DFT results

(110) surface of germanium with every outermost atom terminated by a single hydrogen atom, etch step (*Ge)(*GeH)GeF2 + HF(g) + HF(g) → (*GeH)GeF3 + *GeH + HF(g) (HF breaking the Ge-Ge back bond, with a second HF as the proton's relay; once the site has reacted with 1 HF), 1.36 nm² surface cell by rev-vdW-DF2//r²SCAN+rVV10 (remark: not checked against measurements) -> combined adsorption energy E_ads of both molecules in the pre-reaction complex (negative if favourable) -0.87 eV, E(separated products) − E(separated reactants) -0.48 eV, E(adsorbed products) − E(separated reactants) -0.83 eV, desorption energy of the gas-phase product 0.35 eV
NH2/NH-terminated β-Si3N4(10-10) (4.5 NH2/nm², 4.5 NH/nm²), etch step (*N)3Si(OH) + H2O(g) + H2O(g) → (*N)2Si(OH)2 + *NH + H2O(g) (H2O breaking the Si-N back bond, with a second H2O as the proton's relay), 1.32 nm² surface cell by RPBE//r²SCAN+rVV10 (remark: not checked against measurements) -> combined adsorption energy E_ads of both molecules in the pre-reaction complex (negative if favourable) -0.49 eV, E(separated products) − E(separated reactants) 0.72 eV, overall reaction energy at the best site identified (reactants and products both separated) 0.09 eV, E(adsorbed products) − E(separated reactants) 0.77 eV
SiO2(0001) (α-quartz) with a surface hydroxyl density of 9.7 nm⁻² in the form of geminal silanols, etch step (*O)2Si(OH)2 + HF(g) + HF(g) → (*O)2SiF(OH) + HF(g) + H2O(g) (HF replacing OH, with a second HF as the proton's relay), 1.44 nm² surface cell by r²SCAN+rVV10 (remark: not checked against measurements) -> combined adsorption energy of the two reactant molecules before reaction (negative = exothermic) -1.17 eV